## gas-phase reaction SiCl3(CH2CH2CH3) + cyclo[CH2SiH2CH2SiH2] → SiCl2(CH2CH2CH3)(CH2SiH2CH2SiH2Cl), second reactant: a molecular model of a carbosilane ring of two Si; surface modeled: a low-k organosilicate
r2SCAN-D4//ωB97X-D3(BJ) results
remark: not checked against measurements
enthalpy of activation at 298 K (singlet pathway, from separated reactants): 176.9 kJ/mol

## the Σ21 (4-21)[11-2] symmetric tilt grain boundary in diamond-cubic Ge
DFT (r2SCAN) results
largest interstitial void radius, measured to the nearest nucleus: 2.89 angstrom

## Y₃Rh₃Ga₈ [Immm], r2SCAN-optimized geometry with lattice parameters a < b < c
hybrid DFT (HSE06) results
average carrier speed at the Fermi level: 4.61 ×10⁵ m/s

## reaction Ti(N(CH3)2)2* → Ti(CH3NCH2)(N(CH3)2)* + H* on Al-terminated Al3Ti(110)
harmonic transition-state theory on rev-vdW-DF2 results
remark: this method missed its lab check on barriers; the program warned about an electronic state; the barrier may be too low, as DFT didn't follow the whole path
300 °C reverse rate constant per site at unit coverages, log10(k/s⁻¹): 10.5